With r2SCAN+rVV10, we obtain for Ba as a dilute alloying solute in In3Te4 (R-3m) (remark: it replaces In; with a chemical potential of -0.52 eV for the replaced atom) an enthalpy of solution from the pure element of -2.57 eV.